Simulation summary

Task: estimate the HSE06 result for Ge on Si's site next to interstitial Fe in diamond cubic Si (space group Fd-3m) (net spin 3 μB at charge +1 and 2 μB at charge 0) (remark: the pair isn't bound at some charges; such values missed their lab check).
Answer: structural relaxation energy of the q = +1 state from the atomic positions of the q = 0 state 0.10 eV, Huang–Rhys factor for lattice relaxation after the charge-state change 0 → +1, evaluated in charge state +1 3.9, 1D effective phonon energy ħΩ, charge +1, +1/0 CCD 27 meV, structural relaxation energy of the q = 0 state from the atomic positions of the q = +1 state 0.10 eV, Huang–Rhys factor for lattice relaxation after the charge-state change +1 → 0, evaluated in charge state 0 3.7 and 1D effective phonon energy ħΩ, charge 0, +1/0 CCD 27 meV

Task: estimate the HISS result for aluminum-site tungsten in AlN (net spin 0 μB at charge +3 and 1 μB at charge +2) (remark: such values missed their lab check).
Answer: structural relaxation energy of the q = +3 state from the atomic positions of the q = +2 state 0.91 eV, Huang–Rhys factor for lattice relaxation after the charge-state change +2 → +3, evaluated in charge state +3 15, 1D effective phonon energy ħΩ, charge +3, +3/+2 CCD 53 meV, structural relaxation energy of the q = +2 state from the atomic positions of the q = +3 state 0.88 eV, Huang–Rhys factor for lattice relaxation after the charge-state change +3 → +2, evaluated in charge state +2 15 and 1D effective phonon energy ħΩ, charge +2, +3/+2 CCD 50 meV

Task: estimate the HSE06 result for Tc on Al's site in α-Al2O3 (space group R-3c) (net spin 1 μB at charge -1 and 0 μB at charge -2) (remark: a lower electronic state was found; such values missed their lab check).
Answer: structural relaxation energy of the q = -1 state from the atomic positions of the q = -2 state 1.28 eV, Huang–Rhys factor for lattice relaxation after the charge-state change -2 → -1, evaluated in charge state -1 19, 1D effective phonon energy ħΩ, charge -1, -1/-2 CCD 57 meV, structural relaxation energy of the q = -2 state from the atomic positions of the q = -1 state 1.19 eV, Huang–Rhys factor for lattice relaxation after the charge-state change -1 → -2, evaluated in charge state -2 18 and 1D effective phonon energy ħΩ, charge -2, -1/-2 CCD 55 meV

Task: estimate the DD-r²SCAN result for titanium-site ruthenium in rutile TiO2 (net spin 2 μB at charge +2 and 3 μB at charge +1) (remark: depends on the cell's size; from an extrapolated curve; such values missed their lab check).
Answer: structural relaxation energy of the q = +2 state from the atomic positions of the q = +1 state 0.69 eV and Huang–Rhys factor for lattice relaxation after the charge-state change +1 → +2, evaluated in charge state +2 19